DFT results

Formula & Space group & System & Functional & ε$_{∞}$ (scissor-corrected to the HSE06 gap) & ε$_{static}$ (E$_{g}$ widened to the HSE06 value) \\
\hline
Ba$_{2}$AgScO$_{4}$ & P4/mmm, #123 & - & PBEsol, with the gap widened to HSE06's & 4.3 & 22.6 \\
CaGa$_{2}$O$_{4}$ & P2$_{1}$/m, #11 & carriers: electrons & PBEsol, with the gap widened to HSE06's & 3.4 & 12.4 \\
wurtzite CdSe & P6$_{3}$mc, #186 & carriers: holes & PBEsol, with the gap widened to HSE06's & 6.4 & 10.1 \\
Ba$_{2}$Pd(PO$_{4}$)$_{2}$ & C2/m, #12 & - & PBEsol, with the gap widened to HSE06's & 2.8 & 7.3 \\